Computed values

RPBE//r2SCAN+rVV10 gives the reaction Cu* + Br* + TMEDA(g) → Cu vacancy + CuBr(TMEDA)(g) (TMEDA = tetramethylethylenediamine) at a top Cu atom (originally bonded to 3 Br) on CuBr(110) facet (1.78 nm² cell) (remark: not checked against measurements; the whole slab distorted, so it may not be the real surface) an energy change of the overall reaction per etched atom of 0.04 eV.

TASK predicts that an O vacancy near the interface of orthorhombic Hf₀.₅Zr₀.₅O₂(100) on amorphous Al₂O₃ (4.6 Å into the orthorhombic Hf0.5Zr0.5O2 from interface 2, at a site bonded to 1 Hf + 2 Zr) (remark: one site in one model; shallow levels aren't counted) has a lowest-formation-energy charge state at the VBM of orthorhombic Hf₀.₅Zr₀.₅O₂ of 2 e and a preferred charge state with E_F at the bottom of the conduction band of orthorhombic Hf₀.₅Zr₀.₅O₂ of -2 e.

r2SCAN with half a core hole gives an O atom (neighbours Zn at 1.93 Å (which has 4 O), Zn at 1.98 Å (4 O), Zn at 1.99 Å (4 O), Zn at 2.00 Å (4 O)) in amorphous In-Ga-Zn oxide (In:Ga:Zn = 1:3:2) (defect-free, quenched sample 7, 1 eV broadening, energy scale calibrated to ZnO's measured peak) (remark: such values missed their lab check; a learned potential made the glass) an O K-edge absorption onset at a cross section of 0.25 Mb of 532.29 eV, a centroid energy of the O K-edge absorption spectrum between 528 and 548 eV of 538.97 eV, an O K-edge NEXAFS peak position (1st of 2) of 535.2 eV and an O K-edge NEXAFS peak energy (2nd peak out of 2) of 538.0 eV.

DD-PBE0 on HSE06 geometries predicts that the divacancy (VC–VC) in C (carbon) in Fd3̄m (charge -1, spin 1/2, about Cs symmetry, nucleus: C with 3 C at 1.50 Å, with the most spin, mean of 2 alike) (remark: may be spin-contaminated) has a ¹³C isotropic hyperfine parameter a_iso of 260 MHz, a dipolar part of the ¹³C hyperfine interaction, (A∥ − A_iso)/2 of 51.9 MHz and a Voronoi spin population of the atom of 0.494 electrons.

HSE predicts that the Ti–S complex (TiHf–SO) in monoclinic hafnium(IV) oxide in P2₁/c (charge -1, spin 1/2, on the O site with 3 Hf at a mean 2.08 Å, about C1 symmetry, nucleus: Hf with 7 O at 2.04 to 2.25 Å, 3.24 Å from the atom with the most spin) has a Voronoi spin population of the atom of 0.003 electrons and an atomic d spin population ρ_d (PAW sphere) of 0.002 electrons.

ωB97M-V/C-PCM//B3LYP-D4 predicts that cleavage of the Si-C bond in SiF₃-CH₂OH by aqueous OH⁻, a cluster model for as-deposited and plasma-treated low-k dielectrics (3 further explicit waters, etchant at 1 mol/L, an alternative to the lowest path found, associative path) (remark: this method missed its lab check) has a Δ‡G at 25 °C (greatest increase from the reactants or any preceding local minimum) of 139.2 kJ/mol.

HSE06 on r2SCAN geometries gives an O atom (bonded to 1 In, 1 Ga and 2 Zn; 2.77 Å from the defect) at an O vacancy with one H 3.9 Å away (charge -1; as H on metal; the missing O was bonded to 2 In and 1 Zn; the metals nearest to the vacant site are Ga at 1.1 Å, Zn at 1.8 Å, Zn at 2.0 Å, In at 3.3 Å and Zn at 3.4 Å) in amorphous In-Ga-Zn oxide (In:Ga:Zn = 3:1:1) (remark: such values missed their lab check; a learned potential made the glass; it may ionize in a larger cell; metals trap two of the electrons, and in HSE06 such forms are almost never as stable as charge +1) a C_Q(¹⁷O) of 3.40 MHz.

HSE predicts that O_i point defect near the interface of a-SiO₂ on a-InGaZnO₄ (3.7 Å into the amorphous InGaZnO4 from interface 1, bonded to 1 O at charge +2, bonded to 2 Ga + 1 In at charge -2) (remark: one site in one model; a metastable level; the glass itself may hold the carrier; the defect moves or rebonds away from this site; its depth differs with its charge; this method missed its lab check; includes rebonding) has a mass-weighted atomic displacement on charge capture or emission, ΔQ (0/-1) of 6.1 amu^½ Å.

r²SCAN gives an H atom (of a hydroxyl; nearest O at 0.980 and 1.81 Å; its O has Zn at 2.00 Å (which has 4 O), Zn at 2.05 Å (3 O), Zn at 2.05 Å (6 O)) at interstitial H (charge -1; as a hydroxyl; nearest metals Zn at 2.5 Å, Zn at 2.5 Å, Zn at 2.7 Å, Ga at 2.8 Å and In at 3.1 Å) in In-Ga-Zn oxide (amorphous, 1:1:2 metal atomic ratio) (remark: such values missed their lab check, which had only other elements; a learned potential made the glass; it may ionize in a larger cell; metals trap two of the electrons, and in HSE06 such forms are almost never as stable as charge +1; includes a lasting rearrangement of the glass) a ²H quadrupolar coupling constant (C_Q) of 0.249 MHz and an EFG asymmetry parameter η of 0.05.

r2SCAN+rVV10 predicts that the etch step (*CH2)SiF3 + HF(g) + NH3(g) → *CH3 + NH3(g) + SiF4(g) (HF breaking the last Si-C back bond, with NH3 as the proton's relay) on OH-terminated SiO₂(101) (α-cristobalite, single silanols, 4.9 OH nm⁻²) (1.63 nm² cell) (remark: the saddle covers only a later part of the step) has a Si-F distance at the transition state (a bond that the reaction forms) of 1.62 Å, a N-H distance at the transition state (a bond that the reaction forms) of 1.02 Å, a C-H distance at the transition state (a bond that the reaction forms) of 1.44 Å, a scissile F–H bond length in the transition structure of 3.01 Å, a scissile N–H bond length in the transition structure of 1.32 Å and a scissile Si–C bond length in the transition structure of 2.24 Å.

PBEsol on HSE06 geometries gives the Sc–Cl complex (ScSi–ClC) in 4H-carborundum in P6₃mc (4H polytype, charge +1, spin 1/2, on the quasi-cubic site of C and the quasi-cubic site of Si, about Cs symmetry, nucleus: Si with 4 C at 1.89 to 1.90 Å and 1 Si at 2.61 Å, 2.61 Å from the atom with the most spin, mean of 2 alike) (remark: the isotropic part lacks core polarization) an isotropic hyperfine interaction with the ²⁹Si nucleus of -17.5 MHz and a b(²⁹Si) (A∥ = a + 2b) of -1.77 MHz.

HSE gives interstitial Cr in 1T-HfS2 in P-3m1 (remark: this charge state isn't settled) a nearest-neighbour distance d_NN of Cr (neighbour: S), charge +1 of 2.55 Å.

r²SCAN predicts that RuSi (ruthenium monosilicide) in Pm3̄m (in hydrostatic tension) (remark: past the first instability in r2SCAN) has a ρv² of the softest acoustic branch in the long-wave limit (mean linear strain ε = 6%) of 8.6 GPa, a ρv² of the softest acoustic branch in the long-wave limit (mean linear strain ε = 8%) of -5.2 GPa and a ρv² of the softest acoustic branch in the long-wave limit (mean linear strain ε = 12%) of -26.2 GPa.

CCSD(T) with a fixed core hole on r2SCAN+rVV10 geometries predicts that a C atom (bonded to H and C; one of 2 alike) of gaseous acetylene (C2H2) (isolated molecule) has a C 1s BE shift from C with 4 bonded H neighbors in CH₄ vapor of 0.47 eV.

DFT-LDA predicts that AlN with dual cation substitution by Mg (16.7%) and Zr (16.7%) in the layered-hexagonal (h-BN-type) phase, layers held planar (clamped to the wurtzite phase's (0001) plane at -2% biaxial strain, one quasi-random Al32Mg8Zr8N48 cell) (remark: not checked against measurements) has a lattice constant a of 3.162 Å and a c lattice parameter of 4.578 Å.

GGA-PBEsol predicts that the band of the bend of GeH bonded to Ge and two Si (2 modes per cell) at the reacting site after the step O-H* + Hf(NMe2)4 → O-Hf(NMe2)3* + HNMe2 on Si₀.₅Ge₀.₅(100) with each dimer bearing OH at its Si end and H at its Ge end, on alternating sides from dimer to dimer along the row (1.2 nm² cell) (remark: not checked against measurements; one random arrangement of the alloy; the product may have lower forms) has a per-cell infrared absorption intensity for light polarized normal to the surface of 0.3 km/mol.

r2SCAN+rVV10 with HSE06 band edges gives a B-on-As substitution (BAs) in Al₄Sb₃As in P4̄3m (an ordered alloy) (remark: not converged with the cell's size; spin-orbit coupling matters here, and is left out; a charge may not be stable) a (0/-) thermodynamic transition level above the valence band edge of 0.32 eV and a (0/-) thermodynamic transition level below the conduction band edge of 1.10 eV.

r²SCAN gives a Ni-on-Al substitution (NiAl) in magnesium aluminium oxide spinel in Fd3̄m a Bader charge of the Ni atom in charge state +1 of 1.56 e, a Bader charge of the Ni atom in charge state 0 of 1.44 e and a Bader charge of the Ni atom in charge state -1 of 1.25 e.

GGA-PBEsol gives the band of the Ge-Si stretch of SiH bonded to two Cl and Ge (one mode per cell) at the reacting site after the step SiH2Cl2(g) → SiHCl2* + H* (at two bonded surface atoms (bare Ge and bare Ge)) on otherwise hydrogen-terminated Si(110) surface (1.3 nm² cell) (remark: not checked against measurements; the product may have lower forms; rough, from few k-points) a sum of the two in-plane components of the infrared intensity per cell of 1.5 km/mol.

r²SCAN predicts that cation–anion codoped Pca2₁ ZrO₂ (V on 6.25% of cation sites, N on 3.12% of anion sites) (stress-free, one quasi-random Zr30V2O62N2 cell, uniform polarization reversal with oxygen crossing the cation planes, through Pbcm) (remark: the same calculation in r2SCAN+rVV10 missed its lab check; real films switch at far lower fields) has a forward-switching intrinsic E_c, from the steepest gradient of the energy–polarization path of 13.6 MV/cm and an intrinsic coercive field from max. dE/dP along the path, backward switching of 13.5 MV/cm.

r2SCAN ΔSCF on r2SCAN+rVV10 geometries predicts that a C atom (in a molecule with no bond to the surface; bonded to 2 H, C and Si) of intact adsorbed Si(nPr)(OMe)3 on β-Si₃N₄(0001) slab terminated by 6.0 NH₂ and 6.0 NH per square nanometer of surface (coverage 0.67 per nm²) (remark: not checked against measurements) has a core-level C 1s binding-energy shift (relative to C bonded to 2 H, C and Si in gaseous Si(nPr)(OMe)3) of -0.79 eV, an initial-state part of the C 1s shift (relative to C bonded to 2 H, C and Si in gaseous Si(nPr)(OMe)3) of 0.09 eV and a final-state (screening) part of the C 1s shift (relative to C bonded to 2 H, C and Si in gaseous Si(nPr)(OMe)3) of -0.88 eV.

r²SCAN predicts that substitutional gallium (Ga_Hf) near the interface in an amorphous HfO₂-on-InGa₃Zn₂O₈ stack, both layers amorphous (5.8 Å into the amorphous HfO2 from interface 2, at a site bonded to 7 O) (remark: one site in one model; includes a wider rearrangement of the stack; involves a charge at which the stack's own anions bond to each other; the same calculation in HSE06 missed its lab check) has a defect effective U parameter centered on charge state 0 of -1.12 eV.

r2SCAN with a full core hole gives an O atom (of a hydroxyl; neighbours Ga at 1.87 Å (which has 4 O), Zn at 2.02 Å (4 O); H at 0.970 Å; 0.97 Å from the defect) at interstitial H (charge +1; as a hydroxyl; nearest metals Ga at 2.5 Å, Zn at 2.5 Å, Zn at 2.6 Å, In at 2.8 Å and Ga at 3.0 Å) in In-Ga-Zn oxide (amorphous, 1:2:1 metal atomic ratio) (remark: such values missed their lab check; a learned potential made the glass) an O K-edge absorption onset shift relative to the same atom without the defect of 1.79 eV and an O K-edge absorption centroid shift relative to the same atom without the defect of 0.87 eV.

detailed balance with unit sticking on rev-vdW-DF2 gives SiCl3CH3 adsorbed on Co(0001) (remark: this method missed its lab check on binding energies) a log10 of the desorption rate constant in s⁻¹ at 200 °C of 11.5, a log10 of the desorption rate constant in s⁻¹ at 300 °C of 12.2 and a log10 of the desorption rate constant in s⁻¹ at 400 °C of 12.6.

transition-state theory on HSE06-D3(BJ)//r2SCAN+rVV10 gives the ligand transfer F* + AlCl(CH3)2 → CH3* + AlFCl(CH3), which hands CH3 to a top Zr atom (originally bonded to 6 F) on β-ZrF₄ (1̄11) facet (1.80 nm² cell) (remark: r2SCAN+rVV10 missed its lab check on barriers; a higher saddle may lie on the way; a lower path may exist; the barrier may be largely the molecule's release from another site; the products lie above the transition state) a log10 r (r in s⁻¹ per free site) from the gas phase at 1 Torr, 350 °C of 3.8, a log10 k_ads→TS (s⁻¹) at 150 °C, adsorbed state as reactant of 5.2, a log10 k_ads→TS (s⁻¹) at 250 °C, adsorbed state as reactant of 6.4 and a log10 k_ads→TS (s⁻¹) at 350 °C, adsorbed state as reactant of 7.2.

rev-vdW-DF2 gives an ordered monolayer of the carboxylic acid C11H5F17O2 (R-COOH → RCOO* + H*, R = 1H,1H,2H,2H-perfluorodecyl, H* on a surface anion) on bare tetragonal SrTiO3(001), TiO2-ended (remark: not checked against measurements; a small difference, which magnifies errors) a differential reaction energy per molecule from 1.65 to 2.20 molecules/nm² (negative = favorable) of -1.9 eV and a differential reaction energy per molecule from 2.20 to 3.30 molecules/nm² (negative = favorable) of -2.9 eV.

r²SCAN gives an O atom (neighbours Ga at 1.85 Å (which has 4 O), Ga at 1.88 Å (4 O), Ga at 1.93 Å (4 O); 2.43 Å from the defect) at an O vacancy (charge +2; the missing O was bonded to 3 Ga; nearest metals Ga at 2.0 Å, Ga at 2.1 Å, Ga at 2.7 Å, Ga at 2.7 Å and Zn at 3.2 Å) in a-Ga-Zn-O (cation ratio Ga:Zn = 5:1) (remark: such values missed their lab check; a learned potential made the glass) a C_Q(¹⁷O) of 6.99 MHz and an EFG asymmetry parameter η of 0.44.

r2SCAN+rVV10 gives the reaction Si-O + H2S → Si-SH + H-O of one molecule with one Si-O bond in BPSG with an atomic ratio B:P:Si = 3:2:14 (modeled as Si₂₈B₆P₄O₇₅) (at one 1.62 Å bond picked as typical, with the attacked Si bonded to 4 O, and the leaving O to 2 Si at an angle of 143° to the bond) (remark: the glass is a bond-switching model; rough, as the saddle's unstable mode wasn't resolved) a ΔZPE‡ relative to the separated gas molecule and glass host of 0.11 eV.

HSE gives the vacancy–Mo complex (VIn–MoIn) in cubic diindium trioxide (charge +1, spin 1/2, on the In site with 6 O at a mean 2.18 Å and the In site with 6 O at a mean 2.19 Å, about C1 symmetry, nucleus: O with 4 In at 2.16 to 2.22 Å, 2.66 Å from the atom with the most spin) (remark: this charge is never the stable one) a ¹⁷O Fermi contact term of -6.82 MHz, an anisotropic ¹⁷O hyperfine coupling constant b (A∥ = a + 2b) of -10.3 MHz, a Voronoi spin population of the atom of 0.056 electrons, a net s-electron spin within the atom's projector augmented-wave sphere of 0.001 electrons and a p-orbital spin population in the atom's PAW sphere of 0.052 electrons.

PBEsol on r2SCAN geometries gives interstitial Au (Auᵢ) in Ti₂AlC (titanium aluminum carbide) in P6₃/mmc (remark: not checked against measurements) an Au defect formation energy (reference: elemental bulk Au) of 0.16 eV.

HSE06 on r2SCAN geometries predicts that an O atom (neighbours Ga at 1.91 Å (which has 4 O), Zn at 2.02 Å (4 O), In at 2.18 Å (4 O), In at 2.21 Å (5 O); 3.13 Å from the defect) at an O vacancy with one H 3.1 Å away (charge 0; as H on metal; the missing O was bonded to 1 In, 1 Ga and 1 Zn; the metals nearest to the vacant site are In at 1.7 Å, Zn at 2.2 Å, Zn at 3.2 Å, In at 3.4 Å and Ga at 3.4 Å) in amorphous InGaZnO4 of low density (4.75 g/cm³) (remark: not checked against measurements; a learned potential made the glass; this form is never the stable one in HSE06) has an isotropic component of the ¹⁷O hyperfine tensor of -63.9 MHz, a smallest-magnitude principal value of the ¹⁷O hyperfine tensor of -52.7 MHz, an intermediate-magnitude principal component of the oxygen-17 hyperfine interaction of -53.1 MHz and a principal ¹⁷O hyperfine coupling constant of largest magnitude of -86.0 MHz.

GGA-PBEsol gives Ti on Nb's site at the 1/2⟨111⟩ screw dislocation in Nb in Im-3m (Burgers vector 1/2⟨111⟩, line along ⟨111⟩, one defect per 8.5 Å of line) a shortest interatomic distance to Ti in the bulk crystal of 2.84 Å and a Löwdin partial charge of Ti in bulk material of 0.40 e.